First-principles data

PBE0-D3(BJ)//ωB97X-D3(BJ) predicts that the formation of W(HCOO)(OH)F4 from WOF4 and HCOOH via gas-phase addition (remark: not checked against measurements; a species has a lower isomer) has an enthalpy change from reactants to products at 298 K of 6.1 kJ/mol. r²SCAN-D4//ωB97X-D3(BJ) gives the gas-phase ligand-exchange reaction NbF5 + SiCl(CH3)3 → NbClF4 + SiF(CH3)3 (remark: not checked against measurements) an enthalpy change from reactants to products at 298 K of -12.2 kJ/mol.